First-principles data

Within HSE06, Sn replacing Zn, plus added H, near the interface of an amorphous Al2O3 layer on amorphous InGaZn4O7 (d_int = 0.3 Å (in a-InGaZn4O7, from interface #1)) (remark: one site in one model) is found to have a spin-only total magnetic moment of the supercell, charge state +1 of 0.00 μ_B.
Co(0001) with one in four surface atoms substituted by Ag was studied in r2SCAN+rVV10 (remark: the added element's arrangement is assumed), where its work function Φ equals 5.0 eV.
Within r2SCAN, a Zn atom (bonded to 4 O; 3.51 Å from the defect) at interstitial H (charge -1; as H on metal; nearest metals Zn at 1.6 Å, Zn at 1.8 Å, In at 2.9 Å, Zn at 3.0 Å and In at 3.3 Å) in amorphous In-Ga-Zn oxide (In:Ga:Zn = 1:1:4) (remark: not checked against measurements; a learned potential made the glass; usually not the lowest form at this charge; without the cell's charged background, about 0.2 eV higher per unit of positive charge; with the core hole its sign may differ) is found to have a Zn 1s XPS binding energy shift (initial-state approximation) referenced to the mean of all Zn sites in the defect-free film of -0.24 eV and a ΔE_B(Zn 1s, initial state) with respect to the same site in the defect-free cell of -0.06 eV.
Within r2SCAN+rVV10, wurtzite ZnO with Cd on 25% of the cation sites ((0001) film at -1% biaxial strain, one quasi-random Zn36Cd12O48 cell, single domain) (remark: not checked against measurements) is found to have a stiffness matrix element C11 of 186 GPa, a stiffness matrix element C12 of 128 GPa, a stiffness matrix element C13 of 117 GPa, a stiffness matrix element C33 of 204 GPa and a stiffness matrix element C44 of 28 GPa.
Interstitial B in 4H-SiC [P63mc] (4H polytype, charge +3, no free-carrier scattering, averaged over directions) was studied in PBEsol (partly with r2SCAN force constants) + T-matrix and Boltzmann transport (remark: the same calculation in r2SCAN missed its lab check on dopants that give free carriers; the defect's scattering is probably a little low; from a small supercell, whose images affect the defect strongly), where its concentration of defects at which the phonon thermal conductivity at 300 K falls by 10% equals 1.8e+19 per cm³ and its concentration of defects at which the phonon thermal conductivity at 300 K falls by 50% equals 5.3e+20 per cm³.
Within r2SCAN + T-matrix and Boltzmann transport, a Fe_{Ga} center in beta-gallia (octahedral Ga site, charge +2, 3 unpaired electrons, no free-carrier scattering, 1e20 defects/cm³) (remark: this method missed its lab check on dopants that give free carriers; leaves out scattering by the defect's spin or reorientation; the change in the bonds probably reaches beyond the atoms calculated; the longest shear waves are probably too slow) is found to have an average defect scattering rate of 1 THz phonons from mass contrast alone of 0.0031 ns⁻¹.
CF3/RuAl(110), clean surface (undissociated, 1.00 molecules/nm²) was studied in r2SCAN+rVV10 (remark: this method missed its lab check; at best metastable, as a reacted form is lower in r2SCAN+rVV10), where its adsorption energy E_ads (negative = exothermic) equals -2.33 eV.
Within ωB97M-V//ωB97X-D3(BJ), gaseous TaI4⁺ (cation of: tantalum tetraiodide) is found to have a multiplicity of the electronic ground state of 1.